Ta2Cu3Tl3S8 [C2, no. 5] by r2SCAN and r2SCAN+rVV10 -> static k value 16.3
ZnCu2GeTeS3 [Cm, no. 8], at 300 K by DFT-r2SCAN -> phonon thermal conductivity in the a direction inside one 100 nm grain 3.1 W/m-K, intragranular κ_lat along the b axis (grain size 100 nm) 3.0 W/m-K, intragranular κ_lat along the c axis (grain size 100 nm) 2.7 W/m-K
RuB2-type osmium diboride by r2SCAN + SOC (remark: The undoped crystal's own electrons and holes change the coefficient by 10 μV/K or more up to 10²¹ per cm³ at 300 K, up to 10²¹ at 600 K and up to 10²¹ at 900 K, and the second set's often at heavier doping and lower temperature too. Those values, of which some even have their sign reversed, hang on the overlap, and on giving electrons and holes the same relaxation time. r2SCAN can close a real gap. HSE06 gives these bands no gap) -> intrinsic Seebeck coefficient along the c axis at 300 K -8 uV/K, intrinsic Seebeck coefficient along the c axis at 600 K -15 uV/K, intrinsic Seebeck coefficient along the c axis at 900 K -20 uV/K
C15 Ir2Lu by PBEsol + SOC -> temperature coefficient of resistivity at 300 K 0.35 % per K, 77 K resistivity 25 uOhm cm, ρ_wire (8 nm, 300 K, best of three axes) 170 uOhm cm, current-weighted MFP at 300 K 2.6 nm, τ_Drude (300 K) 7.3 fs, κel at 300 K from the Wiedemann–Franz relation 5.6 W/m-K
BiPd2Y [Fm-3m, no. 225], hole-type charge carriers by r2SCAN + SOC (remark: The undoped crystal's own electrons and holes change the coefficient by 10 μV/K or more up to 10²¹ per cm³ at 300 K, up to 10²¹ at 600 K and up to 10²¹ at 900 K, and the second set's often at heavier doping and lower temperature too. Those values hang on the overlap, and on giving electrons and holes the same relaxation time. HSE06 gives these bands no gap) -> maximum power factor per unit relaxation time (PF/τ) at 300 K 3.6 ×10¹⁰ W/(m K² s), maximum power factor per unit relaxation time (PF/τ) at 600 K 6.9 ×10¹⁰ W/(m K² s), maximum power factor per unit relaxation time (PF/τ) at 900 K 6.4 ×10¹⁰ W/(m K² s)
CsNiPdF5 [Imma] by r2SCAN+U -> average phonon frequency of the Cs atoms 61 cm⁻¹, average phonon frequency of the Ni atoms 230 cm⁻¹, average phonon frequency of the Pd atoms 191 cm⁻¹, average phonon frequency of the F atoms 295 cm⁻¹
C6H4MoN6O8Zn2 [I-42m, no. 121] by r2SCAN and r2SCAN+rVV10 -> electronic dielectric constant 2.41, vibrational part of the static dielectric constant 1.46, index of refraction 1.55, birefringence 0.077, below-bandgap Fresnel reflectance 0.047, electronic polarisability 32.8 Å³ per formula unit
KBiS2 [R-3m] by r2SCAN+rVV10 and r2SCAN -> ν of the strongest IR band 145 cm⁻¹, integrated molar absorption coefficient of the strongest IR band 1234 km/mol, sum of IR intensities 2171 km/mol, ωLO,max 277 cm⁻¹
Se (elemental selenium) [C2221, no. 20] by r2SCAN+rVV10 and r2SCAN -> elastic constant C11 40.3 GPa, elastic constant C12 2.9 GPa, elastic constant C13 -0.3 GPa, elastic constant C22 18.7 GPa, elastic constant C23 17.8 GPa, elastic constant C33 25.7 GPa
defect chalcopyrite cadmium indium telluride, at 600 K by r2SCAN+rVV10 -> force from third-order IFCs as % of that from second-order IFCs at classical thermal displacements 29, four-phonon percentage of the total scattering rate of heat-carrying phonons 22, coherence contribution to lattice thermal conductivity in percent 6
Tl2TeBr6 [P4/mnc, no. 128], hole-type charge carriers by HSE06 + SOC -> Seebeck coefficient at 600 K and a carrier concentration of 1e+18 cm⁻³ 768 uV/K, Seebeck coefficient at 600 K and a carrier concentration of 1e+19 cm⁻³ 569 uV/K, Seebeck coefficient at 600 K and a carrier concentration of 1e+20 cm⁻³ 371 uV/K, Seebeck coefficient at 600 K and a carrier concentration of 1e+21 cm⁻³ 168 uV/K
Ba5B4TeO14 [P4/mnc] by DFT-r2SCAN -> vib. free energy (50 K) 82 meV atom⁻¹, vib. free energy (100 K) 79 meV atom⁻¹, vib. free energy (200 K) 67 meV atom⁻¹, vib. free energy (298 K) 48 meV atom⁻¹, vib. free energy (600 K) -43 meV atom⁻¹, vib. free energy (1000 K) -216 meV atom⁻¹
InGeSe [R-3m, no. 166], hole-type charge carriers by r2SCAN + SOC (remark: The undoped crystal's own electrons and holes change the coefficient by 10 μV/K or more up to 10¹⁸ per cm³ at 600 K and up to 10¹⁹ at 900 K, and the second set's often at heavier doping and lower temperature too. Those values hang on the gap, and on giving electrons and holes the same relaxation time. r2SCAN usually makes a gap too narrow. HSE06 gives these bands a gap of 0.72 eV) -> maximum power factor per unit relaxation time (PF/τ) at 300 K 4.9 ×10¹⁰ W/(m K² s), maximum power factor per unit relaxation time (PF/τ) at 600 K 12 ×10¹⁰ W/(m K² s), maximum power factor per unit relaxation time (PF/τ) at 900 K 19 ×10¹⁰ W/(m K² s)
AuOF [R-3, no. 148] by DFT-r2SCAN -> rms atomic displacement of gold per Cartesian direction at 0 K 0.033 Å, rms atomic displacement of oxygen per Cartesian direction at 0 K 0.052 Å, rms atomic displacement of fluorine per Cartesian direction at 0 K 0.076 Å
KYW2O8 [C2/c] by DFT-r2SCAN -> E_coh with spin-orbit coupling 6.34 eV per atom
IrNiTi [P63/mmc, no. 194] by DFT-r2SCAN -> temperature coefficient of resistivity at 300 K 0.37 % per K, 77 K resistivity 3.4 uOhm cm, ρ_wire (8 nm, 300 K, best of three axes) 31 uOhm cm, current-weighted MFP at 300 K 5.2 nm, τ_Drude (300 K) 11 fs, κel at 300 K from the Wiedemann–Franz relation 30 W/m-K
Ba2Mo3O10 [C2/m] by DFT-HSE06 -> electronic dielectric constant 5.70, index of refraction 2.39, birefringence 0.360, below-bandgap Fresnel reflectance 0.168, electronic polarisability 29.7 Å³ per formula unit
SbBO3 [Cc, no. 9] by r2SCAN+rVV10 -> vib. free energy (50 K) 90 meV atom⁻¹, vib. free energy (100 K) 88 meV atom⁻¹, vib. free energy (200 K) 77 meV atom⁻¹, vib. free energy (298 K) 59 meV atom⁻¹, vib. free energy (600 K) -26 meV atom⁻¹, vib. free energy (1000 K) -190 meV atom⁻¹
V2MgO2F8 [C2/m, no. 12] by r2SCAN+rVV10 -> convex hull distance ΔE_hull 0.0 meV atom⁻¹, cohesive energy (E_coh) 5.02 eV per atom, crystallographic density Dx 2.87 g/cm^3
SrMg2(AsO4)2 [P-1] by DFT-r2SCAN -> vib. free energy (50 K) 74 meV atom⁻¹, vib. free energy (100 K) 72 meV atom⁻¹, vib. free energy (200 K) 64 meV atom⁻¹, vib. free energy (298 K) 48 meV atom⁻¹, vib. free energy (600 K) -35 meV atom⁻¹, vib. free energy (1000 K) -200 meV atom⁻¹
BaSiO3 [P212121] by DFT-r2SCAN -> Fröhlich coupling constant αh 18, electron Fröhlich coupling constant 3.6
AlLuSi [Cmcm, no. 63] by DFT-r2SCAN -> temperature coefficient of resistivity at 300 K 0.39 % per K, 77 K resistivity 1.8 uOhm cm, ρ_wire (8 nm, 300 K, best of three axes) 24 uOhm cm, current-weighted MFP at 300 K 14 nm, τ_Drude (300 K) 17 fs, κel at 300 K from the Wiedemann–Franz relation 51 W/m-K
AuSrF6 [P-1, no. 2], at 300 K by DFT-r2SCAN -> median group velocity of heat-carrying phonons along the direction of highest thermal conductivity 1.6 km/s, median lifetime of the phonons responsible for heat conduction along the easiest heat-flow direction 2.6 ps
MgS [F-43m], at 600 K by DFT-r2SCAN -> force from third-order IFCs as % of that from second-order IFCs at classical thermal displacements 30, four-phonon percentage of the total scattering rate of heat-carrying phonons 22, coherence contribution to lattice thermal conductivity in percent 1
Ca3Ge2P4 [P21/c, no. 14], hole-type charge carriers by HSE06 + SOC -> Seebeck coefficient at 600 K and a carrier concentration of 1e+18 cm⁻³ 524 uV/K, Seebeck coefficient at 600 K and a carrier concentration of 1e+19 cm⁻³ 328 uV/K, Seebeck coefficient at 600 K and a carrier concentration of 1e+20 cm⁻³ 147 uV/K, Seebeck coefficient at 600 K and a carrier concentration of 1e+21 cm⁻³ 66 uV/K
C4H12BKO12Sr [P1, no. 1] by r2SCAN and r2SCAN+rVV10 -> refractive index with the optical electric field at polar angle 88° from the z-axis and azimuthal angle 56° from the x-axis 1.508, refractive index with the optical electric field at polar angle 87° from the z-axis and azimuthal angle 147° from the x-axis 1.572, refractive index with the optical electric field at polar angle 4° from the z-axis and azimuthal angle −73° from the x-axis 1.593
Rb2CrO4 (dirubidium chromate) [Pnma, no. 62] by DFT-r2SCAN -> largest phonon frequency in the Brillouin zone 976 cm⁻¹, highest LO phonon frequency at Γ 976 cm⁻¹, average phonon frequency 320 cm⁻¹, Debye temperature from the mean phonon frequency 614 K, largest gap in the phonon spectrum 491 cm⁻¹, zero-point energy 59.5 meV atom⁻¹
InNaSe2 [R-3m, no. 166] by r2SCAN + SOC -> intrinsic carrier concentration at 900 K 2.8e+16 cm^-3
ordered Hg0.5Zn0.5Se [Pna21, no. 33], at 300 K by r2SCAN+rVV10 -> κL,a 0.71 W/m-K, κL,b 0.79 W/m-K, phonon thermal conductivity parallel to c 0.79 W/m-K
ScGaF6 [Fm-3m] by DFT-r2SCAN (remark: has imaginary modes; without LO-TO splitting) -> highest phonon wavenumber at q = 0 (without LO–TO splitting) 679 cm⁻¹
HfZrGa [Fmmm], at 300 K by DFT-r2SCAN -> median mean free path of heat-carrying phonons 28 nm, median heat-carrier speed 2.2 km/s, median τ of heat-carrying phonons 13 ps
AgScCr2O8·2H2O [P-1] by DFT-r2SCAN -> electronic dielectric constant 4.07, vibrational part of the static dielectric constant 7.27, index of refraction 2.02, birefringence 0.198, below-bandgap Fresnel reflectance 0.114, electronic polarisability 24.2 Å³ per formula unit